First-principles data

tetragonal iridium dioxide (space group P42/mnm, no. 136), additional atom of tin, occupying an Ir site after displacing its Ir atom by r2SCAN meta-GGA → net Bader charge of tin 2.59 e, Sn magnetic moment 0 μB, Ω_rel 18.0 Å^3, nearest Sn–O separation 1.96 angstrom
hexagonal tantalum mononitride (space group P-62m, no. 189), Sn_{i} diffusion by r2SCAN meta-GGA → Bader charge of Sn in the lowest-energy configuration -0.63 e, Sn magnetic moment in the lowest-energy configuration 0 μB, defect-induced volume change upon relaxation, lowest-energy state 27.3 Å^3, shortest Sn-Ta distance in the lowest-energy state 2.42 angstrom, shortest Sn-N distance in the lowest-energy state 2.82 angstrom